Within a mean-field microkinetic model on RPBE//rev-vdW-DF2 (worse than guessing on published processes), thermal ALD of RuAl on Al-terminated RuAl(100) from Ru(CO)5, then Al(CH3)2Cl, then H2 (doses: 10 Pa for 2 s then 100 Pa for 10 s then 100 Pa for 10 s, with 5 s purges) (remark: this model missed its lab check; growth from the precursor alone may be false; the model has no sink for the precursor's carbon, so any that stays limits growth; the cycles deposit an excess of the co-reactant's metal, with solid C favoured; the co-reactant alone keeps depositing its own metal) is found to have a net Al gain per ALD cycle at a substrate temperature of 400 °C of 36 atoms/nm².
the gas-phase oxidative addition Ru(C2H5)Cp(CO) + HF → RuH(C2H5)CpF(CO) was studied in r²SCAN-D4//ωB97X-D3(BJ) (remark: the same calculation in ωB97M-V missed its lab check on activation energies; part of the path wasn't followed, so the barrier may be higher), where its enthalpic barrier at 298 K from infinitely separated reactants along the singlet reaction path equals 53.9 kJ mol⁻¹.
Within DD-r²SCAN, Al on Ti's site in anatase TiO2 (I41/amd) (net spin 1 μB at charge 0 and 0 μB at charge -1) (remark: the same atoms are lower as another defect; the host also self-traps holes; from an extrapolated curve; such barriers missed their lab check, and real ones can be far lower) is found to have a hole capture barrier E_b (classical, CCD, initial charge state q = -1) of 0.01 eV and a Marcus barrier for valence-band hole capture by the -1 charge state of 0.03 eV.
Within HSE06, C on O's site with added H near the interface of amorphous HfO2 on amorphous InGaZn4O7 (3.7 Å into the amorphous InGaZn4O7 from interface 1) (remark: one site in one model; includes a wider rearrangement of the stack; an unsure charge correction; the passivant doesn't stay bonded at the defect; not checked against measurements) is found to have a binding energy relative to interstitial H 5.8 Å into amorphous InGaZn₄O₇, bound positive, Fermi level at the amorphous InGaZn₄O₇ conduction band edge of 1.02 eV.
α-PbO₂-structured TiO₂ with 1 Ti replaced by V and 1 O replaced by N in a cell of 16 formula units (most stable configuration found, fully relaxed cell) was studied in r²SCAN+rVV10 (remark: this method missed its lab check; these methods wrongly put other TiO2 phases below rutile; the α-PbO2-type cell's phonons weren't tested), where its ΔE_tot w.r.t. the rutile-type phase equals -22.8 meV per formula unit.
Within r²SCAN+rVV10 on r²SCAN geometries, an additional rhodium atom in the amorphous Zr₂Al₂O₇ matrix (for q = 0, averaged over cells with only the lowest-energy site of each counted) (remark: not checked against measurements; a learned potential made the glass) is found to have an E_sol (ref. bulk Rh) of 2.86 eV and a solution energy relative to an isolated Rh atom of -2.93 eV.
Within PBEsol on r²SCAN geometries, Ir replacing vanadium (Ir_{V}) in V₂N (P-31m) (remark: not checked against measurements) is found to have a solution energy of Ir relative to bulk Ir and bulk V of 2.74 eV.
Within r²SCAN on r²SCAN+rVV10 geometries, a Cl atom (in Cl4Ta; bonded to Ta; one of 4 alike) of the adsorbed product of the step N-H* + TaCl5 → N-TaCl4* + HCl on Si₃N₄(0001) (β phase, NH₂: 6.0 nm⁻², NH: 6.0 nm⁻²) (adsorbate coverage of 0.67 per nm²) (remark: the product may have lower forms) is found to have a ground-state QTAIM charge of Cl of -0.61 e, a net Bader charge of the core-ionized chlorine atom, core-hole charge included of 0.07 e, an increase in the adsorbate's Bader electron population with the core hole (an overestimate of the charge transfer) of 0.20 and an initial-state Cl 2p3/2 CLS range over like atoms (max − min) of 0.09 eV.
Ruddlesden-Popper-type Sr₅Ti₄O₁₃ with tin substituting for 1 of the titanium atoms in 2 formula units (stress-free, space group C2, the ideal Ruddlesden-Popper cell's axes a ≤ b, single domain at 0 K and fixed strain) was studied in r²SCAN+rVV10 with PBEsol's Born charges and ε∞ (remark: this method missed its lab check; a very soft mode makes the permittivity uncertain along one axis; functionals disagree on whether it's polar), where its smallest principal static dielectric constant ε_s,min equals 48.8, its intermediate principal static relative permittivity equals 269 and its maximum principal static relative permittivity equals 287.
Within RPBE on r²SCAN geometries, In on Ti's site in Ti2CN (I41/amd) (an ordered alloy) (remark: not checked against measurements) is found to have a solution energy of In relative to bulk In and bulk Ti of 6.10 eV.
Within r²SCAN on HSE06 geometries, the vacancy-S pair (Vac_{O}–S_{O}) in β-Ga₂O₃ (charge +1, spin 1/2, on the O site with 3 Ga at a mean 1.91 Å and the O site with 3 Ga at a mean 1.91 Å, about C1 symmetry, nucleus: Ga with 5 O at 1.93 to 2.09 Å and 1 S at 2.37 Å, 4.5 Å from the atom with the most spin) (remark: this charge is never the stable one; the isotropic part lacks core polarization; in a test radical the isotropic part was over 25% off the all-electron value) is found to have an A_iso(⁶⁹Ga) of 133 MHz and a dipolar hyperfine coupling T(⁶⁹Ga) (A∥ = A_iso + 2T) of 4.22 MHz.
Within r2SCAN, polar orthorhombic (Pca21) ZrO2 with La on 6.25% of the cation sites and H on 3.12% of the anion sites (stress-free, one quasi-random Zr30La2O62H2 cell, uniform polarization reversal with oxygen crossing the cation planes, through Pbcm) (remark: not checked against measurements) is found to have an energy barrier for polarization reversal of 136.1 meV per formula unit, a relative energy of the reversed state (initial state = 0, dopants not redistributed) of 0.0 meV per formula unit and a P_sp (half the switching charge along c) of 66.7 μC cm⁻².
Within r2SCAN, a Ga atom (bonded to 4 O; 3.27 Å from the defect) at an O vacancy (charge +2; the missing O was bonded to 4 Zn; nearest metals Zn at 2.3 Å, Zn at 2.5 Å, Zn at 2.7 Å, Zn at 2.7 Å and Ga at 3.3 Å) in amorphous Ga-Zn mixed oxide with a molar Ga-to-Zn ratio of 1:1 (remark: such values missed their lab check; a learned potential made the glass) is found to have a ⁷¹Ga quadrupole coupling constant (C_Q) of -16.6 MHz and a quadrupolar asymmetry of 0.39.
Within optB86b-vdW on r²SCAN geometries, Ga in solid solution in CoSi₂ (Fm-3m) (chemical-potential range limited by precipitation of the pure elements or by vacancies forming spontaneously, without other compounds as competing phases) (remark: the same calculation in r2SCAN missed its lab check; this route is in doubt) is found to have an equilibrium activation energy Q for diffusion via Si vacancies in the Co-rich limit, measured from its lowest-energy site of 3.01 eV and a Si-rich equilibrium activation enthalpy of diffusion via V_Si, with its most stable site as the zero of energy of 3.68 eV.
Within HSE06, the W-C pair (W_{Hf}–C_{O}) in monoclinic HfO₂ (P2₁/c) (net charge +1, electron spin 1/2, host O site with 4 bonds to Hf averaging 2.20 Å, symmetry close to C1) (remark: this charge is never the stable one) is found to have an integrated spin density summed over all C sites of 0.69 electrons, an integrated spin density summed over all Hf sites of 0.08 electrons, an integrated spin density summed over all O sites of 0.26 electrons and an integrated spin density summed over all W sites of -0.02 electrons.
Within PBEsol ΔSCF on r²SCAN+rVV10 geometries, a Cl atom (bonded to Si of the surface) of reacted Si2Cl6 (split into Cl5Si2 (on Ge) and Cl (on Si)) on bare Si₀.₅Ge₀.₅(100) slab with surface dimers buckled in a p(2 × 2) pattern (adsorbate coverage of 0.82 per nm²) (remark: its lab check passed, but had no case like this; one random arrangement of the alloy; other products may be lower) is found to have an E_B(Cl 2p3/2) (adsorbate-free surface E_vac = 0, calibrated to one experimental line) of 203.84 eV.
Within LAK on r²SCAN geometries, InSb:Y (F-43m, N_Y = 4.5×10²⁰ cm⁻³, 3.12% of In sites) (periodically arranged neutral impurities, cell dimensions from r2SCAN+rVV10 for the undoped crystal, no spin-orbit interaction) (remark: the same calculation in HSE06 missed its lab check) is found to have a theoretical bandgap shift upon doping, measured between the host-like band edges of 0.139 eV.
Interstitial Ni in alpha-Al2O3 (R-3c) (charge +1, spin 1/2, about Ci symmetry, nucleus: Ni with 6 O at 2.01 to 2.13 Å and 2 Al at 2.18 Å, part of the defect and with the most spin) was studied in DD-PBE0 on HSE06 geometries (remark: transition-metal guests' couplings missed their lab check; much of the isotropic part may be the PAW potential's error; the orbital term is left out, and may be large), where its A_iso(⁶¹Ni) equals 84.2 MHz.
A Zr atom (in C6H18N3Zr; bonded to 3 N, and to 2 O of the surface) of the adsorbed product of the step O-Zr(NEtMe)3* + NH3 → O-Zr(NH2)(NEtMe)2* + HNEtMe (earlier: Zr(NEtMe)4 binds at O-H and loses NEtMe as HNEtMe) on hydroxylated α-cristobalite SiO₂(101) (single silanols, 4.9 OH/nm²) (adsorbate coverage of 0.61 per nm²) was studied in HSE06 ΔSCF on r²SCAN+rVV10 geometries (remark: its lab check passed, but had no case like this; its calibration, in a metal, may not carry over; the product may have lower forms; less sure for a transition metal in a compound), where its E_B(Zr 3d5/2) (adsorbate-free surface E_vac = 0, calibrated to one experimental line) equals 186.20 eV.
the reaction Ti(N(CH3)2)2Cl2* → Ti(N(CH3)2)Cl2* + N(CH3)2* on Al-terminated Al3Ti(110) precovered with 17.1 H per nm² (surface cell area 1.4 nm²) was studied in harmonic transition-state theory on rev-vdW-DF2 (remark: this method missed its lab check on clean surfaces' barriers; the layer rearranges into a higher form than its reference, and a lower one may exist; the search may have missed a lower arrangement of the layer; may be too fast, as any rise to the separated fragments isn't counted), where its log₁₀ of the forward rate constant k_f (s⁻¹) at 200 °C equals 7.5, its log₁₀ of the forward rate constant k_f (s⁻¹) at 300 °C equals 8.5, its log₁₀ of the forward rate constant k_f (s⁻¹) at 400 °C equals 9.2 and its log10 of the probability of reaction per impinging gas molecule at 300 °C, provided the layer does not block it equals -0.5.
Within LAK on r²SCAN geometries, an In atom (bonded to 6 O; 2.68 Å from the defect) at interstitial H (charge -1; as a hydroxyl; nearest metals Ga at 2.3 Å, Zn at 2.6 Å, In at 2.7 Å, Ga at 2.7 Å and Ga at 3.0 Å) in amorphous In-Ga-Zn-O (In:Ga:Zn = 3:2:1) (remark: such values missed their lab check, which had only other elements; a learned potential made the glass; it may ionize in a larger cell; metals trap two of the electrons, and in HSE06 such forms are almost never as stable as charge +1) is found to have a ¹¹⁵In quadrupole coupling C_Q (eQV_zz/h) of 155 MHz.
Within rev-vdW-DF2, Ir(hfac)(CO)2 adsorbed on Ir(111) precovered with 5.0 O per nm² (1.61 nm² cell, hfac: hexafluoroacetylacetonate) is found to have a max. C-F bond length (adsorbate) of 1.36 Å.
CH₃CNCH₃ on the Al/Cu-terminated η2-CuAl(001) surface, with a the longest and b the shortest cell axis was studied in r²SCAN+rVV10//rev-vdW-DF2 (remark: the same calculation in rev-vdW-DF2 missed its lab check), where its formation energy relative to CH₄(g), NH₃(g) and H₂(g) equals 2.41 eV.
Within r²SCAN+rVV10, an adsorbed W monomer on a pseudomorphic Ag double layer on Ru(0001) (remark: this method missed its lab check on metal adatoms; the adatom is metastable, as it's lower once it enters or rearranges the surface; the adatom is partly embedded, or the surface buckles under it; the added element's arrangement is assumed) is found to have an adatom adsorption energy E_ads (gas-phase atom as zero, negative if bound) of -2.642 eV.